Simulation summary

Calculations on HfCp2Cl2 adsorbed on bare α-MoO3(010) (coverage 0.77 per nm², intact) with r2SCAN+rVV10 (remark: the gap nearly closes, so it's sensitive to the cell and method) yield an adsorbate net charge from Bader analysis of 0.09 e and an adsorption-induced change in vacuum level, ΔE_vac of -0.35 eV.
With vdW-DF2, we obtain for hexafluoroacetylacetone (enol) adsorbed on bare RuO2(110) (coverage 0.85 per nm², reacted: split into C5HO2F6 (on Ru) and H (on O), 1 O-H bond opened) (remark: the same calculation in r2SCAN+rVV10 missed its lab check; other products may be lower) an energy change on reactive adsorption of the gas-phase molecule (negative if exothermic) of -2.41 eV.
Calculations on the gas-phase reaction SbMe3 + NH3 → SbMe2(NH2) + CH4 with CCSD(T)//PBE0-D3(BJ) (remark: not checked against measurements; the barrier from the reactants' complex may be much higher) yield a one-step barrier height in enthalpy at 298 K with respect to the free reactants of 199.5 kJ/mol.
Calculations on SiMe3(NEt2) adsorbed on W(110), with half a layer of O in threefold hollows (2×1) (coverage 0.88 per nm², intact) with r2SCAN+rVV10 yield an adsorbate net charge from Bader analysis of 0.13 e and a work function change upon adsorption of -0.81 eV.
With r2SCAN, we obtain for an O atom (bonded to 2 In, 1 Ga and 1 Zn; 3.27 Å from the defect) at an O vacancy (charge +2; the missing O was bonded to 3 In and 1 Zn; nearest metals In at 2.1 Å, Zn at 2.1 Å, In at 2.3 Å, In at 2.7 Å and In at 3.3 Å) in amorphous 2:1:2 indium-gallium-zinc oxide (remark: not checked against measurements; a learned potential made the glass; without the cell's charged background, about 0.2 eV higher per unit of positive charge; with the core hole its sign may differ) an initial-state O 1s core-level shift (CLS) from the mean O binding energy in the defect-free film of -0.26 eV and an initial-state ΔBE(O 1s) vs. the same atom without the defect of -0.20 eV.
Calculations on wurtzite AlN co-doped with Zn (8.33% of cation sites) and Ti (8.33% of cation sites) (stress-free, one quasi-random Al40Zn4Ti4N48 cell) with LDA (remark: the same calculation in r2SCAN+rVV10 missed its lab check) yield an in-plane optical dielectric constant (perpendicular to c) of 5.04 and an extraordinary component of the high-frequency dielectric tensor, E ∥ c of 5.51.
With r2SCAN on r2SCAN+rVV10 geometries, we obtain for a C atom (bonded to 3 H and Si; one of 3 alike) of intact adsorbed SiMe3(NMe2) on pristine (-111) facet of m-ZrO2 (coverage 0.75 per nm²) an atoms-in-molecules (AIM) charge on C in the ground state of -0.67 e, a Q_Bader of C (final state, incl. core-hole charge) of -1.38 e, a screening electrons gained by the adsorbate with the core hole (Bader count, which overstates charge transfer) of 0.09 and a range of initial-state C 1s core-level shifts among like atoms (max − min) of 0.45 eV.
Calculations on the third transition state in the aqueous cleavage of the Si-Si bond of Si(OH)2F-SiH3 (a cluster model of silicon) by OH⁻ (3 further explicit waters, etchant at 1 mol/L, associative path; at this point: H transfer) with ωB97M-V/SMD//B3LYP-D4 yield an intrinsic atomic orbital partial charge on the central silicon atom of 1.96 e and an IAO charge on the leaving Si of -0.05 e.
With HSE06, we obtain for Mo_i in monoclinic hafnium oxide (charge +2, spin 1, about Ci symmetry, nucleus: O with 4 Hf at 2.16 to 2.30 Å, 3.12 Å from the atom with the most spin, mean of 2 alike) (remark: the ground state is unsure) a net p-electron spin within the atom's projector augmented-wave sphere of 0.012 electrons.
Calculations on an In atom (neighbours O at 2.03, 2.05, 2.08, 2.34 and 2.42 Å; nearest metal Ga at 3.02 Å; 4.96 Å from the defect) at an O vacancy (charge +1; the missing O was bonded to 1 Ga and 2 Zn; nearest metals Ga at 1.8 Å, Zn at 2.0 Å, Zn at 2.3 Å, Ga at 3.2 Å and Ga at 3.5 Å) in amorphous 1:4:1 indium-gallium-zinc oxide with HSE06 on r2SCAN geometries (remark: not checked against measurements; a learned potential made the glass; this method's Ga and In couplings were 30 to 70% too small in two measured radicals; the isotropic part lacks core polarization; this form is never the stable one in HSE06) yield a Fermi contact term for ¹¹⁵In of 146 MHz, a ¹¹⁵In A-tensor principal value (smallest by absolute value) of 143 MHz, a principal hyperfine parameter A_ii of ¹¹⁵In (second largest in magnitude) of 143 MHz and a principal ¹¹⁵In hyperfine coupling constant of greatest magnitude of 152 MHz.
With B2GP-PLYP-D3(BJ)//ωB97X-D3(BJ), we obtain for the gas-phase dissociative electron attachment e⁻ + Se(CF3)Cl → Se(CF3) + Cl⁻ (remark: not checked against measurements) a thermodynamic energy threshold E_thr at 0 K of -1.00 eV.
With r2SCAN+rVV10 with HSE06 band edges + a hydrogenic model with r2SCAN's band mass, we obtain for Hf_Al in ordered In0.75Al0.25As (P-43m, no. 215) (an ordered alloy) (remark: spin-orbit coupling matters here, and is left out; less sure for a partly filled d or f shell; this method missed its lab check) a (+1/0) CTL above the VBM of 1.03 eV and a (+1/0) CTL below the CBM of 0.00 eV.